First-principles data

crystal	system	theory	remark	soft-mode wavenumber along a [cm⁻¹]	frequency of the soft mode polarized along b [cm⁻¹]	frequency of the c-polarised soft phonon [cm⁻¹]	soft-mode fraction of the ionic dielectric constant along a	fractional soft-mode contribution to ε_ion along b	fraction of the c-axis ionic permittivity due to the soft mode
Ruddlesden–Popper (RP) compound Ba5Sn4O13	unstressed I4/mmm phase, ideal Ruddlesden-Popper setting with a ≤ b	PBEsol	the same calculation in r2SCAN+rVV10 missed its lab check; its symmetry isn't settled	120	120	131	0.44	0.44	0.39
perovskite-phase SrZrO3 with Mg occupying 1 of the Zr sites and La occupying 2 of the Sr sites in 8 formula units	most favorable arrangement found, cell and ions relaxed, space group P1, referred to pseudo-cubic axes a ≤ b ≤ c	r2SCAN+rVV10	this method missed its lab check; the cell is polar, so this may be a frozen ferroelectric's response	123	209	216	0.11	0.07	0.09
perovskite-phase GdScO3	(111)-oriented film under 0% biaxial strain, space group P21/c, pseudocubic setting with a ≤ b ≤ c	r2SCAN+rVV10	this method missed its lab check; functionals give different space groups; r2SCAN+rVV10 missed a lab check of how strain shifts anatase's soft mode	109	159	159	0.69	0.27	0.27
BaTiO3–BaSnO3 perovskite superlattice with (110) orientation	2 and 2 cation planes in turn, stress-free, space group Pma2, pseudocubic axes a ≤ b	PBEsol	the same calculation in r2SCAN+rVV10 missed its lab check; the cell is polar, so this may be a frozen ferroelectric's response	76	76	132	0.15	0.15	0.27
anatase TiO2 with 4 Zn for Ti and 8 Ta for Ti in 12 formula units	lowest arrangement found, stress-free, space group P-1, the ideal anatase cell's axes a ≤ b	r2SCAN+rVV10	this method missed its lab check	239	181	158	0.12	0.11	0.16
BaTiO3–BaZrO3 perovskite superlattice with (110) orientation	3 and 1 cation planes in turn, stress-free, space group Pmm2, pseudocubic axes a ≤ b	r2SCAN+rVV10	this method missed its lab check; the cell is polar, so this may be a frozen ferroelectric's response	83	83	152	0.12	0.12	0.22
perovskite KTaO3 with 1 Nb for Ta in 8 formula units	stress-free, space group R3m, pseudocubic axes a ≤ b ≤ c	r2SCAN+rVV10	this method missed its lab check; functionals disagree on whether it's polar; the soft mode is very sensitive to the pseudopotentials; the cell is polar, so this may be a frozen ferroelectric's response	82	82	82	0.60	0.60	0.60
(Zr, Li)-codoped rock-salt MgO (1 Zr and 2 Li replacing Mg, 16 formula units)	most stable configuration found, fully relaxed, monoclinic Cm, pseudocubic a ≤ b ≤ c	r2SCAN+rVV10	this method missed its lab check	327	323	327	0.09	0.14	0.12
BaTiO3 (perovskite, 8 f.u.) with 1 Al-for-Ti and 1 Nb-for-Ti substitutions	most stable configuration found, fully relaxed, monoclinic Cm, pseudocubic a ≤ b ≤ c	r2SCAN+rVV10	this method missed its lab check; the cell is polar, so this may be a frozen ferroelectric's response	129	129	176	0.13	0.13	0.16
rutile-type TiO2 with 1 substitutional In on the Ti sublattice and 1 interstitial Li per 16-formula-unit cell	minimum-energy configuration among those examined, no residual stress, sp. gr. P1, rutile parent-cell axes (a ≤ b)	LDA	the same calculation in r2SCAN+rVV10 missed its lab check; the rutile cell can't hold a distortion that may lower it; undoped rutile TiO2 comes out much too soft	165	67	101	0.20	0.15	0.12